an independent-particle absorption spectrum with spin-orbit coupling (r²SCAN, with HSE06's shift) run on Mg2HgCdSe4 (I-42m), gap: HSE06, wavelength: 589, thickness: 500 finished: computed height of the onset of absorption above the band gap with spin-orbit coupling = 0.07 eV, refractive index at 589 nm with spin-orbit coupling = 2.67, birefringence at 589 nm with spin-orbit coupling = 0.025